PBE predicts that GeSc2SeTe3 [Imm2] has an electron effective mass of 0.47 m_e.
LDA gives Sn4S3Se5 [Cm] (remark: doubtful: the gap is so narrow that the bands may be inverted) an electron effective mass of 0.25 m_e.
mBJ gives SrTi2GeO6 [P4/mmm] (at 2 GPa) (remark: doubtful) an electron effective mass of 0.75 m_e.
vdW-DF-cx gives Ca2InTaO6 [P4/mmm] an electron effective mass of 0.44 m_e.
r2SCAN+D3(BJ) gives cubic In2Ge2O7 (at 4 GPa) an electron effective mass of 0.23 m_e.
PBEsol gives Sr2TiSnO6 [P4/mmm] (remark: doubtful) an electron effective mass of 1.80 m_e.
PBEsol gives TiC3O8 [Cmmm] (remark: doubtful) an electron effective mass of 1.21 m_e.
PBE predicts that HfSiC2 [P63mc] has an electron effective mass of 0.33 m_e.
PBEsol predicts that LaScBr4Cl2 [Pm] (remark: doubtful: it relaxed to a cell whose proportions differ from the given one's by over 8%) has an electron effective mass of 1.94 m_e.
PBEsol predicts that AlAsO4 [I-4] (+1.6% biaxial strain in the (001) plane, other dimensions held) has an electron effective mass of 0.60 m_e.
LDA gives tetragonal K2SnCl6 [P4/mnc] (-3% uniaxial strain along [001]) an electron effective mass of 0.50 m_e.
BLYP predicts that InBAlN3 [P3m1] has an electron effective mass of 0.29 m_e.